Calculated properties

The recoil ejection of Cl from the surface of hydroxylated monoclinic HfO2(001), with 7.6 bridging OH per nm², then modified (added HCl: 0.9 per nm²) (chlorine at the very top of the slab, attached through 1 Cl–Hf bond, recoiling perpendicularly outward, 0 K, 1.06 nm² cell) was studied in r²SCAN molecular dynamics (remark: not checked against measurements; it probably comes clear as an ion, and the cost of making it neutral is counted), where its residual outward E_k of escaped Cl (est., E_recoil = 6.365 eV) equals 0.15 eV.